DFT results

formula & space group & case & method & remark & result \\
\hline
LaBr$_2$ & R3m & two-dimensional structure, 4 ML & rev-vdW-DF2 & - & electronic density of states near the Fermi level (within about 0.2 eV) 1.503 states/eV per atom \\
In$_2$Al$_5$GeSb$_6$ & P1 & middle one of the dopant pairs & r2SCAN & doubtful: the reference from which the result counts may be unsound & energy change ΔE on forming the pair from isolated defects 0.145 eV \\